DFT results

The ligand transfer F* + BCl3 → Cl* + BFCl2, which hands Cl to a top Zr atom (originally bonded to 5 F and 3 O; already with 1 Cl in place of as many F) on fluorinated (1̄11) surface of monoclinic ZrO₂ with 18.0 F atoms per nm² (lateral cell area of 1.33 nm²) was studied in rev-vdW-DF2//r2SCAN+rVV10 (remark: not checked against measurements; a surface atom is also pulled from its site; the starting surface has a lower form; the surface is metastable, as it has a lower form), where its reaction energy (from the separated reactants to the adsorbed products, before desorption) equals -0.17 eV. Within r2SCAN molecular dynamics, one impact of a neutral 50 eV Kr atom on Cl-Si(100)(2×1) with one Si-Cl bond on each dimer atom (normal incidence, impact parameter 1.91 Å to Si (1.2 Å below the top) and 0.14 Å to another Si (2.5 Å below the top), slab at 0 K, depths below the host's highest atom, negative above it) (remark: one trajectory, not a mean) is found to have a kinetic energy of the projectile (at 796.2 fs) of 2.08 eV.